GaAl2 in P-3m1 | vdW-DF2 (remark: doubtful: it includes the strain energy of another functional's geometry) | formation energy: 0.12 eV per atom
monoclinic ordered GeS0.25Se0.75 in #6 | SCAN (remark: doubtful: it includes the strain energy of another functional's geometry) | formation energy: -0.20 eV per atom
rhombohedral ordered PbSe0.5Te0.5 in #166 | DFT (PBEsol) | formation energy: -0.45 eV per atom
orthorhombic Ta3Zn in #25 | vdW-DF-cx | formation energy: 0.15 eV per atom
rhombohedral ScTi2FeO6 in #146 | WC (remark: doubtful: it includes the strain energy of another functional's geometry) | formation energy: -2.76 eV per atom
rock-salt BaS in Fm-3m | PET-OMat-S (machine-learned potential) | formation energy: -2.09 eV per atom [experiment: formation enthalpy -443.5 kJ/mol (NaCl type, 298 K)]
hexagonal BiSbTe4 in #187 | DFT-LDA (remark: doubtful: it includes the strain energy of another functional's geometry) | formation energy: 0.05 eV per atom
FeB-type HfSi | MACE-MPA-0 (machine-learned potential) | formation energy: -0.83 eV per atom [experiment: formation enthalpy -142 kJ/mol (298 K)]
tetragonal PbZnH4 in #123 | DFT (PBE) | formation energy: 0.53 eV per atom
rhombohedral Lu2Mn3Co4 in #166 | DFT (PBE) | formation energy: -0.07 eV per atom
Ag2FCl in P4/mmm | DFT (PBEsol) | formation energy: -0.63 eV per atom
BiFeO3 in R3c, spins ferromagnetic | DFT (PBEsol) | formation energy: -1.23 eV per atom